DFT results

MACE-MPA-0 (machine-learned potential) predicts that ordered Sn0.5Ge1.5C3 [I-4m2, #119] has a V/N of 11.5 A^3/atom.